First-principles data

Task: estimate the r2SCAN result for HfZrTiN3 [C2/m].
Answer: density of states within about 0.4 eV of the Fermi level 0.372 states/eV per atom and energy relative to the Imm2 order 2.219 meV/atom